DFT results

Formula & Space group & System & Method & Remark & Result \\
\hline
BN & F-43m & N on B's site, charge +2, atom: B with 4 N at 1.54 to 1.63 Å, 2.6 Å from the defect & HSE06 ΔSCF on r2SCAN geometries & such values missed their lab check, which had only other elements & core-level B 1s binding-energy shift (relative to the perfect crystal) 1.61 eV \\
β-silicon nitride & - & C atom occupying a N lattice site neighboring a B atom occupying a Si lattice site (C$_\text{N}$–B$_\text{Si}$), charge +2, on the N site with 3 Si at 1.73 Å, atom: B with 3 N at 1.46 to 1.52 Å, part of the defect & r2SCAN ΔSCF & such values missed their lab check, which had only other elements & core-level B 1s binding-energy shift (relative to B on Si's site at charge -1) 1.62 eV; initial-state part of the B 1s shift (relative to B on Si's site at charge -1) 1.59 eV; final-state (screening) part of the B 1s shift (relative to B on Si's site at charge -1) 0.03 eV \\